Crystal & Functional & Remark & Forward activation energy from the local minimum immediately preceding the transition state [eV] & Reverse E$_{a}$ from the product-side minimum next to the TS [eV] \\
\hline
decomposition of surface-bound CH$_{3}$CH$_{2}$CH$_{3}$ to surface-bound CH$_{3}$CH$_{2}$CH$_{2}$ and hydrogen adatom on Mo(111) & non-spin-polarized r2SCAN+rVV10//rev-vdW-DF2 & the same calculation in rev-vdW-DF2 missed its lab check; these minima needn't be the lowest & 0.562 & 0.468 \\
decomposition of surface-bound SiCl$_{2}$ to surface-bound SiCl and chlorine adatom on Ru(0001) & non-spin-polarized r2SCAN+rVV10//rev-vdW-DF2 in VASP & the same calculation in rev-vdW-DF2 missed its lab check; these minima needn't be the lowest & 0.084 & 0.871 \\
decomposition of surface-bound CH$_{2}$CCH$_{2}$ to surface-bound CH$_{2}$CCH and hydrogen adatom on Ir(211) & non-spin-polarized r2SCAN+rVV10//rev-vdW-DF2 in VASP & the same calculation in rev-vdW-DF2 missed its lab check; these minima needn't be the lowest & -0.001 & 1.026 \\
the reaction Al(C2H5)F* → Al(C2H5)* + F* on RuAl(100) & non-spin-polarized r2SCAN+rVV10//rev-vdW-DF2 & the same calculation in rev-vdW-DF2 missed its lab check; these minima needn't be the lowest & 0.751 & 0.259 \\
reaction SiH2OCH(CH3)2* → SiHOCH(CH3)2* + H* on C49-TiSi2(021) & non-spin-polarized r2SCAN+rVV10//rev-vdW-DF2 & the same calculation in rev-vdW-DF2 missed its lab check; these minima needn't be the lowest & 0.538 & 0.050 \\
reaction Mo(NH3)F* → MoF* + NH3* on β-Mo2N(001) & non-spin-polarized r2SCAN+rVV10//rev-vdW-DF2 & the same calculation in rev-vdW-DF2 missed its lab check; these minima needn't be the lowest & 0.087 & 0.428 \\
decomposition of surface-bound CH$_{2}$NH$_{2}$ to surface-bound CHNH$_{2}$ and hydrogen adatom on W(110) & non-spin-polarized r2SCAN+rVV10//rev-vdW-DF2 & the same calculation in rev-vdW-DF2 missed its lab check; these minima needn't be the lowest & 0.556 & 1.061 \\
detachment of the C(CHCH$_{3}$)CHCHCHCH ring from Rh(cyclo[C(CHCH$_{3}$)CHCHCHCH])* on Rh(211), with both the ring and Rh remaining adsorbed & non-spin-polarized r2SCAN+rVV10//rev-vdW-DF2 in VASP & the same calculation in rev-vdW-DF2 missed its lab check; these minima needn't be the lowest & 0.143 & 0.143 \\